Calculated properties

ωB97X-D3(BJ) predicts that the product complex of the gas-phase ligand exchange PtH(CH3)(CO)2 + BH3 → PtH2(CO)2 + BH2CH3 (singlet) has a r(B–C) for the bond made in the reaction of 1.60 Å and a MBO(B–C) for the bond formed during the reaction of 1.15.